DFT results

At the HSE06+D3 level, M-FOSb shows a ΔE$_f$ of -1.79 eV atom⁻¹.

According to r²SCAN, AlNi$_7$S$_{16}$ (R-3, No. 148) has a ΔE$_f$ of -0.46 eV atom⁻¹.